Calculated properties

We ran DFT-LDA on cubic BaZrO3 (Pm-3m) (-2% biaxial strain in the (110) plane) and found that its hole mass (harmonic mean over directions) is 1.240 m_e.
When Mg2AlBiO6 (#146) is calculated with DFT (r2SCAN) (remark: doubtful), the hole mass (harmonic mean over directions) is 2.215 m_e.
We ran rev-vdW-DF2 on Sb4S2TeSeCl4 (Cm) (remark: doubtful: it relaxed to a cell whose proportions differ from the given one's by over 8%) and found that its hole mass (harmonic mean over directions) is 0.980 m_e.
When Na2SiMoN4 (#82) is calculated with r²SCAN-L (remark: doubtful), the hole mass (harmonic mean over directions) is 1.679 m_e.
We ran hybrid DFT (HSE06) on CsBrCl2 (caesium dichlorobromide) (#194) (+3% biaxial strain parallel to (0001), zero out-of-plane strain) (remark: doubtful) and found that its hole mass (harmonic mean over directions) is 2.777 m_e.
We ran DFT (r2SCAN) on Cs2TlAlCl6 (Fm-3m) (-1.5% biaxial strain in the (111) plane) and found that its hole mass (harmonic mean over directions) is 1.292 m_e, its energy relative to the unstrained cell is 1.276 meV/atom and its mean in-plane stress, positive in tension is -0.368 GPa.
When ZnS (zinc sulphide) (#156) (-2.4% biaxial strain parallel to (11-20), zero out-of-plane strain) is calculated with DFT (r2SCAN), the hole mass (harmonic mean over directions) is 0.443 m_e, the energy relative to the unstrained cell is 14.20 meV/atom and the mean in-plane stress, positive in tension is -4.902 GPa. Measurements on unstrained ZnS (wurtzite, P63mc) find a hole mass of 0.6 m_e.
When C6H3F3 (#15) is calculated with mBEEF (remark: doubtful), the hole mass (harmonic mean over directions) is 6.785 m_e.